Computed values

crystal, symmetry, case, functional, remark, result
Ag2AlGaO4 (silver aluminum gallium oxide), "P-6m2, No. 187", 2 + 2 superlattice, DFT-r2SCAN, -, volume 11.5 Å³ per atom
intermetallic MgYIr2Ga2, "P-3m1, No. 164", +2% biaxial strain in the (0001) plane, MACE-MPA-0 (machine-learned potential), without LO-TO splitting, highest Γ-point phonon frequency 270 1/cm
PtCdAgZn, P4mm, -, DFT-r2SCAN, -, c-axis resistivity scaling figure of merit (ρ_0λ) 10.69 10⁻¹⁶ Ω m²
PdNiP (palladium nickel phosphide), "P-62m, No. 189", -, DFT-r2SCAN, without LO-TO splitting, highest Γ-point phonon frequency 336 1/cm